Computed values

Formula, Space group, System, Functional, Remark, Result
Sr9Al8SnSi18, C2/m, far pair, PBEsol, -, density of electronic states g(E) within roughly 0.4 eV on either side of the Fermi level 0.240 states/eV per atom; energy of the pair relative to the two isolated defects 0.098 eV
Al6Cu3Ru, P3m1, -, PBEsol, -, density of electronic states g(E) within roughly 0.4 eV on either side of the Fermi level 0.220 states/eV per atom
Al7Au16Ge, P4/mmm, distant dopant pair, r²SCAN, -, density of electronic states g(E) within roughly 0.4 eV on either side of the Fermi level 0.241 states/eV per atom; energy of the pair relative to the two isolated defects 0.048 eV
CsCl-type RuTi, -, -, HSE06, -, density of electronic states g(E) within roughly 0.4 eV on either side of the Fermi level 0.172 states/eV per atom
S8SnVW2, Cm, "tantalum incorporated on the tungsten sublattice (Ta_{W}) (site 1 of 2), 1 of 4 replaced", rVV10, -, density of electronic states g(E) within roughly 0.4 eV on either side of the Fermi level 0.514 states/eV per atom; near-EF spin polarization -6.36 %; total spin magnetic moment of the cell 1.263 μ_B; maximum local spin moment 0.571 μ_B
gamma-titanium aluminide, -, -, r²SCAN+SOC, -, density of electronic states g(E) within roughly 0.4 eV on either side of the Fermi level 0.808 states/eV per atom
BaCu3O4, Cmmm, "Te substituting for Cu (site 2 of 2), 1 in 12", PBEsol, "doubtful: the moment doesn't fit the electron count, so bands are partly filled on this k-mesh", density of electronic states g(E) within roughly 0.4 eV on either side of the Fermi level 0.294 states/eV per atom; near-EF spin polarization -4.08 %; total spin magnetic moment of the cell 1.86 μ_B; maximum local spin moment 0.391 μ_B
Fe2Mn3Si3, P63/mcm, -, HSE12, -, density of electronic states g(E) within roughly 0.4 eV on either side of the Fermi level 0.244 states/eV per atom; near-EF spin polarization -6.78 %; maximum local spin moment 3.891 μ_B
Pd3V, Pm-3m, "beryllium incorporated on the palladium sublattice (Be_{Pd}), 1 of 24 replaced", HISS, "doubtful: the cells may be in different spin or electronic states, so their differences needn't come from the stated change", density of electronic states g(E) within roughly 0.4 eV on either side of the Fermi level 0.427 states/eV per atom; near-EF spin polarization 22.54 %; total spin magnetic moment of the cell 17.4 μ_B; maximum local spin moment 2.421 μ_B
Sr2Mg4Sn3Bi, P-4m2, "neutral Sn vacancy (5-fold site), 30-atom cell", optB88-vdW, doubtful, density of electronic states g(E) within roughly 0.4 eV on either side of the Fermi level 0.301 states/eV per atom
LaMgSb2, P4/nmm, -, SCAN+rVV10, -, density of electronic states g(E) within roughly 0.4 eV on either side of the Fermi level 0.426 states/eV per atom
Nb14RhW, Cmmm, -, LDA, -, density of electronic states g(E) within roughly 0.4 eV on either side of the Fermi level 1.076 states/eV per atom
C2CrMo2Nb, P3m1, "tantalum incorporated on the niobium sublattice (Ta_{Nb}), 1 of 4 replaced", LDA, "doubtful: the average over energy may be far from the value at the Fermi level itself, and can even change the other way", density of electronic states g(E) within roughly 0.4 eV on either side of the Fermi level 0.598 states/eV per atom
AgCo4Hf, F-43m, "copper incorporated on the silver sublattice (Cu_{Ag}), 1 of 4 replaced", r²SCAN, -, density of electronic states g(E) within roughly 0.4 eV on either side of the Fermi level 0.920 states/eV per atom; near-EF spin polarization -56.01 %; total spin magnetic moment of the cell 23.52 μ_B; maximum local spin moment 1.773 μ_B
Hf6N7Zr, C2/m, "sulfur incorporated on the nitrogen sublattice (S_{N}) (site 3 of 4), 1 of 21 replaced", r²SCAN, -, density of electronic states g(E) within roughly 0.4 eV on either side of the Fermi level 0.306 states/eV per atom
PtSnTa6, Pm-3, -, LAK, -, density of electronic states g(E) within roughly 0.4 eV on either side of the Fermi level 0.999 states/eV per atom
Cr3Hf2Ir, P63/mmc, "neutral iridium vacancy (V_{Ir}), supercell of 36 atoms", HISS, -, density of electronic states g(E) within roughly 0.4 eV on either side of the Fermi level 0.574 states/eV per atom
Al2SiZr, I4/mmm, "cadmium incorporated on the aluminum sublattice (Cd_{Al}), 1 of 18 replaced", PBEsol, -, density of electronic states g(E) within roughly 0.4 eV on either side of the Fermi level 0.358 states/eV per atom
AgPt5Si, P4/mmm, "aluminum incorporated on the silicon sublattice (Al_{Si}), 1 of 4 replaced", rMS-RPBEl, -, density of electronic states g(E) within roughly 0.4 eV on either side of the Fermi level 0.737 states/eV per atom
B2CLa, R-3m, -, r²SCAN+D3(BJ)-ATM+SOC, -, density of electronic states g(E) within roughly 0.4 eV on either side of the Fermi level 0.277 states/eV per atom
MnFe, P-3m1, -, HSE06, -, "density of electronic states g(E) within roughly 0.4 eV on either side of the Fermi level 0.614 states/eV per atom; mixing enthalpy (reference states: Fe and Mn, both in space group P6/mmm) 880.7 meV/atom"
L12-ordered Fe3Pt, -, "iridium incorporated on the iron sublattice (Ir_{Fe}), 1 of 24 replaced", r²SCAN, -, density of electronic states g(E) within roughly 0.4 eV on either side of the Fermi level 0.826 states/eV per atom; near-EF spin polarization -65.36 %; total spin magnetic moment of the cell 70.97 μ_B; maximum local spin moment 3.022 μ_B
AlZn7, Fm-3m, "neutral aluminum vacancy (V_{Al}), supercell of 32 atoms", LDA, doubtful, density of electronic states g(E) within roughly 0.4 eV on either side of the Fermi level 0.334 states/eV per atom
B2 MoW, -, -, AM05, -, density of electronic states g(E) within roughly 0.4 eV on either side of the Fermi level 0.533 states/eV per atom
ZrSi2-type hafnium disilicide, -, "lead incorporated on the silicon sublattice (Pb_{Si}) (next to 4 Hf and 4 Si), Pb doping level: 5%", PBEsol, -, density of electronic states g(E) within roughly 0.4 eV on either side of the Fermi level 0.277 states/eV per atom
W2NiCuAl4, Pmmm, -, HISS+SOC, -, density of electronic states g(E) within roughly 0.4 eV on either side of the Fermi level 0.324 states/eV per atom
HfNSnZr, P-6m2, "neutral zirconium self-interstitial (Zr_{i}), supercell of 32 atoms", HISS, -, density of electronic states g(E) within roughly 0.4 eV on either side of the Fermi level 0.337 states/eV per atom
2H-TaSe2, P63/mmc, -, r²SCAN+rVV10, -, density of electronic states g(E) within roughly 0.4 eV on either side of the Fermi level 0.624 states/eV per atom
AuBiCa, R-3m, "neutral gold-on-bismuth antisite defect (Au_{Bi}), supercell of 24 atoms", r²SCAN, -, density of electronic states g(E) within roughly 0.4 eV on either side of the Fermi level 0.173 states/eV per atom
CuIr2Sc3, Cmmm, "neutral iridium vacancy (V_{Ir}), supercell of 24 atoms", PBEsol, -, density of electronic states g(E) within roughly 0.4 eV on either side of the Fermi level 0.586 states/eV per atom
IrRhTi4, P4/mmm, "neutral titanium vacancy (V_{Ti}) (next to 1 Ir, 4 Rh and 9 Ti), supercell of 24 atoms", rSCAN, -, density of electronic states g(E) within roughly 0.4 eV on either side of the Fermi level 0.777 states/eV per atom
TaBSe, R-3m, -, HSE06+D3(BJ), -, density of electronic states g(E) within roughly 0.4 eV on either side of the Fermi level 0.155 states/eV per atom